vacant O site with NH introduced, located close to where amorphous SiO2 meets amorphous InGaZnO4 in model 2, 3.2 angstroms inside the InGaZnO4 (amorphous) from interface 1 by r2SCAN (remark: one site in one model; a metastable level in HSE06; the glass itself may hold the carrier; the passivant doesn't stay bonded at the defect; the defect moves or rebonds away from this site; includes a wider rearrangement of the stack; the same calculation in HSE06 missed its lab check) => Fermi level above the amorphous InGaZnO4 VBM at which charge states +2 and +1 have equal formation energy 0.06 eV